Calculated properties

Calculations on *SiH3N(CH3)2 decomposition to *N(CH3)2 + *SiH3 over the Ni/Si-terminated (010) facet of NiSi (lattice constants b < a < c) with harmonic transition-state theory on optB88-vdW//rev-vdW-DF2 (remark: the same calculation in rev-vdW-DF2 missed its lab check on barriers; a pose with a barely broken bond is lower) yield a log₁₀(k_−1/s⁻¹), reverse step, per site with θ = 1 for each reacting adsorbate, T = 300 °C of 8.6.
With HISS, we obtain for C on O's site with added H near the interface of amorphous Al2O3 on amorphous In3GaZn2O8 (2.3 Å into the amorphous In3GaZn2O8 from interface 1) (remark: one site in one model; a nearby site is lower; a lower state of another sort isn't counted; includes a wider rearrangement of the stack; the passivant doesn't stay bonded at the defect; an unsure charge correction; not checked against measurements) a H binding energy with EF at the conduction band edge of a-In3GaZn2O8 (free-atom reference, positive = bound) of 3.02 eV.
With RPBE-D3//r2SCAN+rVV10, we obtain for RuCp2 adsorbed on bare monoclinic WO3(001) (coverage 0.92 per nm², intact) (remark: not checked against measurements; the gap nearly closes, so it's sensitive to the cell and method) an electronic adsorption energy ΔE_ads, exothermic negative of -0.98 eV.
With DFT-r2SCAN, we obtain for an O atom (bonded to 2 Ga and 1 Zn; 3.03 Å from the defect) at interstitial H (charge -1; as H on metal; nearest metals Ga at 1.5 Å, Zn at 2.2 Å, Ga at 2.7 Å, Ga at 3.2 Å and Zn at 3.7 Å) in amorphous Ga-Zn-O with Ga:Zn = 2:1 (remark: not checked against measurements; a learned potential made the glass; usually not the lowest form at this charge; without the cell's charged background, about 0.2 eV higher per unit of positive charge; with the core hole its sign may differ) an O 1s XPS binding energy shift (initial-state approximation) referenced to the mean of all O sites in the defect-free film of -0.19 eV and an initial-state O 1s core-level binding energy shift relative to the same atom in the defect-free structure of -0.07 eV.
With ωB97X-D3(BJ), we obtain for the gas-phase protolysis Mo(N(CH3)2)4 + HCOOH → Mo(N(CH3)2)3(HCOO) + HN(CH3)2 a bond length r(Mo–N) (reactant 1, reacting bond) of 1.93 Å, a Mayer bond index for the Mo-N bond that reacts in the first reactant of 0.96, a Hirshfeld atomic charge on molybdenum in reactant 1 of 0.64 e, a H–O interatomic distance for the bond undergoing reaction in the second reactant of 0.97 Å and a Mayer bond order of the reacting H-O bond in the second reactant of 0.95.
Calculations on the conversion of adsorbed Ru(acac)2(CO)2 into adsorbed Ru(CH3C(O)CHC(CH2)O)(acac)(CO)2 plus adsorbed H on Ru(10-15) covered beforehand with 10.6 B per nm² (1.69 nm² cell, acac: acetylacetonate) with harmonic transition-state theory on RPBE//rev-vdW-DF2 (remark: the surface itself rearranges; the search may have missed a lower arrangement of the layer; may be too fast, as any rise to the separated fragments isn't counted) yield a 200 °C forward rate constant, log10(k/s⁻¹) of 7.1, a 300 °C forward rate constant, log10(k/s⁻¹) of 8.1 and a 400 °C forward rate constant, log10(k/s⁻¹) of 8.8.
Calculations on a Si atom (in Cl5Si2; bonded to 2 Cl and Si, and to As of the surface) of reacted Si2Cl6 (split into Cl5Si2 (on As) and Cl (on Ga)) on clean GaAs(110) (coverage 0.74 per nm²) with r2SCAN ΔSCF on r2SCAN+rVV10 geometries (remark: not checked against measurements; other products may be lower) yield a ΔEB(Si 2p3/2) relative to Si coordinated by 3 Cl and one Si in Si2Cl6 gas of -2.17 eV, a Si 2p3/2 BE shift due to initial-state effects (ref. Si bound to 3 Cl and Si in Si2Cl6 vapour) of -0.21 eV and a final-state contribution to the Si 2p3/2 core-level shift relative to Si bonded to 3 Cl and Si in gas-phase Si2Cl6 of -1.96 eV.
With DFT-r2SCAN, we obtain for an O atom (neighbours Ga at 1.83 Å (which has 4 O), Zn at 1.92 Å (4 O), In at 2.09 Å (6 O)) in amorphous indium gallium zinc oxide with an atomic ratio of In:Ga:Zn = 2:3:1 (defect-free, quenched sample 7) (remark: not checked against measurements; a learned potential made the glass) an O 1s XPS binding energy shift (initial-state approximation) referenced to the mean of all O sites in the defect-free film of -0.15 eV.
With DFT-HSE06, we obtain for a Mn-for-Y substitution in cubic Y2O3 (charge +1, spin 3/2, on the Y site with 6 O at a mean 2.28 Å, about S6 symmetry, nucleus: Y with 6 O at 2.24 to 2.37 Å, 3.44 Å from the atom with the most spin, mean of 6 alike) an integrated spin magnetization in the atom's Voronoi volume of 0.002 electrons, a s-projected spin magnetization within the atom's PAW sphere of 0.001 electrons, a Np↑ − Np↓ in the atom's PAW sphere of 0.002 electrons and a d-projected spin magnetization within the atom's PAW sphere of 0.002 electrons.
Calculations on solid Cr(C5Me5)(C6H10)(NO) (C6H10 has SMILES C=C(C)C(=C)C) (molecular crystal, space group P21/c, 4 formula units per primitive cell) with r2SCAN-D4//rev-vdW-DF2 (remark: the same calculation in rev-vdW-DF2 missed its lab check on differences between like compounds) yield a vibrationless sublimation energy Δ_subE at 0 K of 99.1 kJ/mol, a sublimation enthalpy at 298 K from the static energy with a −2RT correction of 94.2 kJ/mol and a D4 dispersion contribution to the static sublimation energy of 63.8 kJ/mol.
With HISS, we obtain for an As dangling bond (backed by three Ga) with added OH near the interface of HfO2 on GaAs(110) (1.1 Å into the GaAs from interface 2, the lower (110) face of GaAs against HfO2) (remark: one site in one model; the site was built around H, so may be tight; a lower structure may be missing; the passivant doesn't stay bonded at the defect; the defect moves or rebonds away from this site; its depth differs with its charge; not checked against measurements) a binding energy (positive if bound) relative to a free OH radical, charge -1 before and after of 3.67 eV, an E_bind (> 0 for bound) with respect to free OH•, EF at VBM(GaAs) of 3.35 eV, a ΔEb (positive if bound) vs. free •OH, EF = (E_VBM + E_CBM)/2 of GaAs of 4.00 eV and a ΔEb (positive if bound) relative to a free OH radical for EF = E_CBM(GaAs) of 4.81 eV.
With HISS, we obtain for an O-vacancy-bound H (one per vacancy) in a-In2O3 with 150 atoms per cell (mean over sites) (remark: a learned potential made the glass; not checked against measurements; leaves out levels buried in the valence band, so may be too shallow; some of its traps are shallow in r2SCAN, and may ionise in a larger cell) a position of the filled Kohn-Sham defect state relative to the CBM, q = -1 of -0.89 eV.
Calculations on three-step thermal ALD of W on the W(110) surface with sequential W(CH3)6, HI and H2 exposures (doses: 10 Pa for 2 s then 100 Pa for 10 s then 100 Pa for 10 s, with 5 s purges) with a mean-field microkinetic model on r2SCAN+rVV10//rev-vdW-DF2 (worse than guessing on published processes) (remark: this model missed its lab check; the model has no sink for the precursor's carbon, so any that stays limits growth; saturation is unsure, as dense layers rebuild the surface; no growth of W, with solid WC favoured; that may be false, as this functional puts deposition too far uphill) yield a net W GPC at 400 °C of 0.016 atoms/nm².
Calculations on the elementary step MoO2Br2* → MoOBr2* + O* on the Si termination of Mo3Si(110) at 17.7 nm⁻² Mo precoverage (1.35 nm² cell) with rev-vdW-DF2 (remark: this method missed its lab check on clean surfaces' barriers; the barrier may be too high, as the path starts above the reactants' lowest state; the clean surface's value is doubtful) yield a TS energy shift, covered minus clean surface, gas-referenced of -4.50 eV.
Calculations on a surface Si atom (bonded to 3 C, and to O of the adsorbate; 0.1 Å below the adsorbate-free surface's top heavy atom) beside intact adsorbed EtOH on bare 4H-SiC(11-20) (coverage 0.93 per nm²) with PBEsol ΔSCF on r2SCAN+rVV10 geometries (remark: at best metastable, as a reacted form is lower) yield a binding energy Eb of the silicon 2p3/2 level with respect to the vacuum level of the surface without adsorbates (calibrated to one measured line) of 105.72 eV and a XPS chemical shift of Si 2p3/2 from the substrate component of 0.16 eV.
Calculations on oxygen vacancy near the interface of silicon (001) with HfO2 (6.5 Å into the amorphous HfO2 from interface 1, the upper (001) face of Si against HfO2, total charge +1, reaction: H in the O vacancy → the vacancy + H on a nearby anion) with HISS (remark: one path at one site in one model; not checked against measurements) yield a forward reaction barrier of 2.61 eV, an activation energy of the reverse reaction of 0.21 eV and a ΔE_rxn of 2.40 eV.
With DFT-r2SCAN, we obtain for a Zn atom (bonded to 3 O and 1 H; to 4 O without the defect; 1.74 Å from the defect) at an O vacancy holding one H (charge +1; as H on metal; the missing O was bonded to 1 Ga and 3 Zn; nearest metals Zn at 1.7 Å, Zn at 2.1 Å, Ga at 2.7 Å, Zn at 2.7 Å and Ga at 3.5 Å) in amorphous indium gallium zinc oxide with an atomic ratio of In:Ga:Zn = 1:3:6 (remark: such values missed their lab check; a learned potential made the glass) an electric quadrupole interaction constant C_Q(⁶⁷Zn) of -15.6 MHz and an electric field gradient asymmetry parameter of 0.55.
Calculations on Hf1 S2 (P-3m1, No. 164) (1T polytype, in shear on (0001) along [1-100], other stresses relaxed) with r2SCAN+rVV10 (remark: the indices depend on the axes' setting, which may be turned 180° about c from the usual one) yield a d_min(Hf–S) at peak stress (neighbor pairs of the unstrained lattice) of 2.54 Å and a length of the longest original Hf–S bond at the stress maximum of 2.54 Å.
Calculations on a surface Al atom (bonded to 4 O, and to O of the adsorbate; 1.8 Å below the adsorbate-free surface's top heavy atom) beside intact adsorbed Hf(OiPr)4 on amorphous Al2O3 with a surface OH density of 7.2 nm⁻² (coverage 0.45 per nm²) with HSE06 ΔSCF on r2SCAN+rVV10 geometries (remark: its lab check passed, but had no case like this; one small patch, and a learned potential made the glass; the surface is metastable, as it has a lower form) yield a XPS chemical shift of Al 2p3/2 from the substrate component of 0.32 eV.
With RPBE on rescaled r2SCAN geometries, we obtain for the Cl-F complex (substitutional Cl and off-center substitutional F on two Mo sites) in Mo (Im-3m, No. 229) (108-site supercell, 3.09 Å apart, on lattice sites 4.46 Å apart, sharing 3 host neighbours, F beside 5 Mo) (remark: the same calculation in r2SCAN missed its lab check on indium's pairs in Cu and Ag; may include binding to the vacancy beside F; the interaction reaches far, so further shells and periodic images may matter) a binding energy (positive for attraction) of 0.045 eV.
With HSE06 on r2SCAN+rVV10 geometries, we obtain for monoclinic (P21/c) ZrO2 with Al on 6.25% of the cation sites and Ta on 6.25% of the cation sites (clamped to the polar phase's (001) plane at -2% biaxial strain, in its own lowest orientation, one quasi-random Zr28Al2Ta2O64 cell) (remark: not checked against measurements) a ΔE relative to the polar Pca2_1 film of -51.7 meV per formula unit.
With r2SCAN-D4/SMD//B3LYP-D4, we obtain for aqueous Si-O bond rupture in the Si(OH)3-OSi(NH2)3 cluster model of Si oxynitride with H3PO4 as the etching species (3 further explicit waters, etchant at 1 mol/L, associative path) (remark: this method missed its lab check) a ΔG of the reactant complex vs. separated reactants (25 °C) of -33.8 kJ/mol, a ΔG_TS1 relative to the sum of the isolated reactants (Si–O bond making, T = 25 °C) of 15.3 kJ/mol, a G_rel of the intermediate (adduct, 25 °C, separated reactants as reference) of 5.1 kJ/mol, a ΔG‡ of TS2 (Si–O scission with 2 H transfers, 25 °C) measured from the separated reactants of 29.3 kJ/mol and a ΔG of the product complex vs. separated reactants (25 °C) of -23.2 kJ/mol.
With DFT-r2SCAN, we obtain for Si,Sn-codoped polar orthorhombic ZrO2 (Pca2₁) with 3.12% Si and 3.12% Sn on the cation sites (stress-free, one quasi-random Zr30SiSnO64 cell) (remark: not checked against measurements) a K_VRH of 179 GPa and a VRH shear modulus of 90 GPa.
With ωB97M-V/SMD//B3LYP-D4, we obtain for the second transition state in the aqueous cleavage of the B-O bond of B(OH)2-OSi(OH)3 (a cluster model of borosilicate glass) by OH⁻ (no further explicit waters, etchant at 1 mol/L, associative path; at this point: B-O breaks) a WBI of the B–O bond to the leaving group of 0.21, a partial charge on the central B from IAO population analysis of 0.94 e and an intrinsic atomic orbital (IAO) charge of the departing oxygen of -1.14 e.